Measurements on GaAs (F-43m) find a band gap of 1.43 eV (bulk). Within GGA-PBE, gallium(III) arsenide is found to have a calculated energy band gap of 0.38 eV. Within revPBE, B11 TiAg [P4/nmm] (+3% biaxial strain in the (001) plane) is found to have a density of states within about 0.2 eV of the Fermi energy of 0.468 states/eV per atom and an average in-plane stress (tensile positive) of 3.148 GPa. Within BLYP, NiCuAl2 [P4/mmm] is found to have a basal-plane ρλ of 10.29 10⁻¹⁶ Ω m² and a c-axis resistivity–mean free path product of 12.55 10⁻¹⁶ Ω m². Within r2SCAN meta-GGA, PbTa2O6 [P-31m] is found to have a calculated energy band gap of 3.01 eV.